First-principles data

| formula | symmetry | system | functional | remark | result |
|---|---|---|---|---|---|
| CaTiIrAl | P4/nmm | -1% biaxial strain in the (110) plane | PBEsol | - | E(ε) − E(0) 2.180 meV atom⁻¹; mean biaxial stress (tension positive) -1.941 GPa |
| rhombohedral Mg4 S5 Zn1 | R3m | -1.5% uniaxial strain parallel to [11-20] | SevenNet-l3i5 (machine-learned potential) | - | E(ε) − E(0) 0.972 meV atom⁻¹; uniaxial stress (tension positive) -0.925 GPa |
| Mo3Co4Ni5 | P4/mmm | -1.5% uniaxial strain along [110] | PET-OMat-S (machine-learned potential) | - | E(ε) − E(0) 2.244 meV atom⁻¹; uniaxial stress (tension positive) -4.170 GPa |
| tetragonal Ir3 Si1 | I4/mcm | (110) biaxial strain, ε = -3% | r2SCAN | - | E(ε) − E(0) 48.43 meV atom⁻¹; mean biaxial stress (tension positive) -18.97 GPa |
| orthorhombic Ba2 Lu2 O5 | Ima2 | (100) biaxial strain, ε = -0.75% | r2SCAN | - | E(ε) − E(0) 1.304 meV atom⁻¹; mean biaxial stress (tension positive) -1.683 GPa |
| cubic Ag3 Hf1 Na1 Te4 | P-43m | +0.8% uniaxial strain parallel to [001] | SevenNet-0 (machine-learned potential) | - | E(ε) − E(0) 0.107 meV atom⁻¹; uniaxial stress (tension positive) 0.134 GPa |
| tetragonal Al2 Ga2 N5 Sc1 | I-4m2 | (001) biaxial strain, ε = +1% | PBEsol | - | E(ε) − E(0) 1.562 meV atom⁻¹; mean biaxial stress (tension positive) 2.210 GPa |
| tetragonal Al2 As3 Ga2 N1 | P-4m2 | (001) biaxial strain, ε = +0.75% | GFN1-xTB (tight binding) | - | E(ε) − E(0) 0.680 meV atom⁻¹; mean biaxial stress (tension positive) 0.718 GPa |
| monoclinic calcium metavanadate | C2/m | -1% uniaxial strain parallel to [010] | r2SCAN | - | E(ε) − E(0) 0.714 meV atom⁻¹; uniaxial stress (tension positive) -1.561 GPa |
| tetragonal Mn2 Nb1 Ni4 Ta1 | P4/mmm | +0.5% uniaxial strain parallel to [001] | MACE-MPA-0 (machine-learned potential) | - | E(ε) − E(0) 0.175 meV atom⁻¹; uniaxial stress (tension positive) 0.844 GPa |
| Cd2ZnS2Te | P3m1 | +1.5% uniaxial strain along [1-100], other dimensions held | PET-OMat-S (machine-learned potential) | - | E(ε) − E(0) 1.257 meV atom⁻¹; uniaxial stress (tension positive) 0.971 GPa |
| tetragonal Pd3 Sc2 Y1 | P4/mmm | (001) biaxial strain, ε = +0.8% | PET-MAD-S 1.6 (machine-learned potential) | - | E(ε) − E(0) 1.098 meV atom⁻¹; mean biaxial stress (tension positive) 1.151 GPa |
| Ni5Cu2Au2 | Immm | -2% biaxial strain in the (001) plane | PBEsol | doubtful | E(ε) − E(0) 9.614 meV atom⁻¹ |
| rutile vanadium dioxide | - | +1.2% uniaxial strain parallel to [110] | SevenNet-l3i5 (machine-learned potential) | - | E(ε) − E(0) 1.516 meV atom⁻¹; uniaxial stress (tension positive) 3.848 GPa |
| monoclinic cobalt phosphoselenide | P21/c | (100) biaxial strain, ε = -1.2% | PET-OMat-S (machine-learned potential) | - | E(ε) − E(0) 4.829 meV atom⁻¹; mean biaxial stress (tension positive) -4.345 GPa |
| Ga4Al4Sb5As3 | P3m1 | -2.25% biaxial strain in the (11-20) plane, other dimensions held | optPBE-vdW | - | E(ε) − E(0) 11.69 meV atom⁻¹; mean biaxial stress (tension positive) -3.087 GPa |